Simulation summary

r2SCAN meta-GGA gives a (001)-oriented surface of Ge$_{4}$Ti$_{5}$ (No. 62) (top layer a half layer of Ti, then 2 Ge, Ge, Ge, 2 Ti, 2 Ti, 2 Ti, 2 Ti, Ge, Ge, 2 Ge, 2 Ti and 2 Ge) an E$_{surf}$ of 1.9 J/m².